compound, space group, system, functional, remark, result
Mg₅AgSn₄, "P4/mmm, No. 123", "(110) surface plane, 7.0 Å thick film", DFT-r2SCAN, -, surface energy 0.55 J/m²
Mg₃Cd₃S₂Se₄, "P3m1, No. 156", "antimony-for-cadmium substitution (Sb_Cd) (next to 3 S and 1 Se), substituted fraction x = 1/12", DFT-r2SCAN, -, substitution energy 2.85 eV
Co₃Ga₂Al₂, "R3̄m, No. 166", -, DFT-r2SCAN, -, lowest optical phonon at the zone centre (negative if imaginary) 113.2 cm⁻¹
HfTi₃Mn₃Ir, "Pmmm, No. 47", -, DFT-PBEsol, -, density 10.22 g/cm³; mean distance to the nearest neighbour 2.573 Å; lattice constant a 3.013 Å; lattice constant b 4.309 Å; lattice constant c 8.500 Å; mean distance from Hf to its 8 nearest neighbours 2.649 Å
NaO, "Immm, No. 71", "(010) surface plane, 19.4 Å thick film", DFT-PBEsol, -, ionization energy 3.72 eV
Ga₄Al₂P₃As₃, "Pm, No. 6", -, DFT-r2SCAN, -, lattice constant a 6.816 Å; lattice constant b 3.936 Å; lattice constant c 9.631 Å
ordered In₀.₂₅Al₀.₇₅P₀.₅As₀.₅, "Cm, No. 8", "antimony-for-phosphorus substitution (Sb_P) (next to 3 Al and 1 In), substituted fraction x = 1/8", DFT-HSE06, -, substitution energy 0.98 eV
PtTa₂S₄Se₂, "C2/m, No. 12", "2D sheet, 1L nanosheet", rVV10, -, density of states within about 0.2 eV of the Fermi level 0.176 states/eV per atom
NpOS, "P4/nmm, No. 129", "neutral vacancy on the neptunium sublattice (V_Np), simulation box of 24 atoms", DFT-PBEsol, -, mean outward shift of the defect site's first shell of neighbours 0.158 Å; largest shift of a host atom 0.158 Å
Se, "Pm3̄m, No. 221", "(111) surface plane, 12.9 Å thick film", DFT-r2SCAN, -, mean distance to the nearest neighbour 2.713 Å; distance between the film's outermost nuclei 10.90 Å; shortest distance between two atoms 2.674 Å
CaRh₂GaGe, "P4/nmm, No. 129", "(100) surface plane, 8.3 Å thick film", DFT-PBEsol, -, work function 4.03 eV
FeCoNi2, P-3m1, "(10-10) surface, 8.5 Å film", DFT-PBEsol, -, work function 5.04 eV
Pb₇S₃Se₄, "C2/m, No. 12", "(110) surface plane, 8.3 Å thick film", TM, -, ionization energy 4.79 eV
Pt₂NiCu₂Al₇, "Cm, No. 8", "gold-for-copper substitution (Au_Cu) (next to 8 Al), x_Au = 25%", DFT-PBEsol, -, mean distance from the doped site to its 8 nearest neighbours 2.611 Å; change in volume per atom 1.948 %
CeAgPb, "P6₃mc, No. 186", "(101̄0) surface plane, 8.4 Å thick film", DFT-HSE06, -, magnetic moment 0.36 μB per atom
LiAlSiGeO₆, "P2, No. 3", -, DFT-PBEsol, -, volume 14.0 Å³ per atom
Ba8Pt3Pd2, C2/m, -, DFT-PBEsol, -, lowest optical phonon at the zone centre (negative if imaginary) 27.98 cm⁻¹
ZrTi₄VN₆, "P1, No. 1", "neutral vacancy on the nitrogen sublattice (v_N) (next to 3 Ti, 2 V and 1 Zr), simulation box of 36 atoms", DFT-r2SCAN, -, mean outward shift of the defect site's first shell of neighbours 0.055 Å; largest shift of a host atom 0.103 Å
Pt₃Ni₄, "R3̄m, No. 166", -, PET-OMat-S (machine-learned potential), -, elastic constant C44 38.93 GPa; Poisson's ratio (Hill average) 0.360; longitudinal speed of sound in a polycrystal 4.548 km/s; transverse speed of sound in a polycrystal 2.125 km/s; elastic Debye temperature 301.3 K
KOsF6, R-3, "(11-20) surface, 11.3 Å film", DFT-PBEsol, -, magnetic moment 0.38 μB per atom
FeNi₂, "P6̄2m, No. 189", "neutral vacancy on the iron sublattice (V_Fe) (site 2 of 2), simulation box of 27 atoms", BEEF-vdW, -, density of states within about 0.4 eV of the Fermi level 0.966 states/eV per atom; spin polarisation near the Fermi level -55.38 %; net spin moment of the cell 32.93 μB; largest spin moment on one atom 2.923 μB
W₂IrPt, "P4/mmm, No. 123", -, HSE12s, -, density of states within about 0.2 eV of the Fermi level 0.454 states/eV per atom; mean Fermi velocity 5.664 10⁵ m/s
ordered NiGa₀.₈Al₀.₂, "P4/mmm, No. 123", -, MACE-MPA-0 (machine-learned potential), -, bulk modulus 158 GPa
Lu₂BiO₂, "I4/mmm, No. 139", "(101) surface plane, 7.2 Å thick film", HSEsol, doubtful: it includes the strain energy of another functional's geometry, surface energy 1.09 J/m²